Calculated properties

ordered Ga0.5Al0.5Sb (space group P-4m2), Br atom occupying a Sb lattice site, an ordered alloy; DD-RSH-CAM; d_NN(Br–Al) at q = 0 2.49 Å; off-center distance of the Br dopant, charge state 0 1.08 Å